First-principles data

Crystal; Symmetry; Functional; Enthalpy of formation [eV per atom]
YPd2Sn; Pna21, #33; DFT-r2SCAN; -0.9
NbVInC; P-3m1, #164; DFT-r2SCAN; -0.5
potassium tetraamidozincate; P-1, #2; r2SCAN+rVV10; -0.4
1T-tantalum ditelluride; P-3m1, #164; vdW-DF3-opt2; -0.3
DyCuSn; P63mc, #186; DFT-r2SCAN; -0.7
3R-CaGe2; R-3m; optB86b-vdW; -0.5
NbMn2Ni9; P4/mmm; DFT-r2SCAN; -0.2
Cu2MgSiTe3S; Cm, #8; DFT-r2SCAN; -0.4
Ag2BeSnS4; I-42m, #121; r2SCAN+rVV10; -0.5
BaBi2O(BO3)2; P63/m, #176; r2SCAN+rVV10; -2.3
La3Ga5SnO14; P3, #143; DFT-r2SCAN; -2.6
KGdThTe6; Amm2, #38; r2SCAN+rVV10; -1.2
YCu2Ge2; I4/mmm, #139; DFT-PBEsol; -0.6
Ru2Sn3; Pbcn; DFT-r2SCAN; -0.2
Sc3RhO; Cmcm; DFT-r2SCAN; -1.7
La2NiTiO6; P21/m, #11; r2SCAN+U; -3.2
CsTiVF6; Imma, #74; r2SCANh; -3.5
magnesium thiogallate; P-3m1, #164; r2SCAN+rVV10; -1.1
MgZr2Rh3; P-3m1, #164; DFT-r2SCAN; -0.8
Sc4BS3; Cmmm, #65; DFT-r2SCAN; -1.8
InSbSe4; P2/m, #10; r2SCAN+rVV10; -0.3
Cs2SnSe3; C2/m, #12; r2SCAN+rVV10; -1.1
zinc orthovanadate; P-1, #2; r2SCAN+U; -2.1
CaCr4C4; I4/m, #87; DFT-PBEsol; -0.1
Ga11O15N; P1, #1; DFT-HSE06; -1.8
β-LaNi5H7; -; DFT-r2SCAN; -0.2
Sr3Ag2; R-3; DFT-r2SCAN; -0.2
cubic BAs; F-43m; HSEsol; -0.1
Pd3AgBi; P21/m, #11; r2SCAN+rVV10; -0.2
Sc5N4; I4/m, #87; DFT-r2SCAN; -1.9
Zr6Ti12O; R-3m, #166; DFT-r2SCAN; -0.3
Cd5OS4; Cmc21, #36; r2SCAN+rVV10; -0.9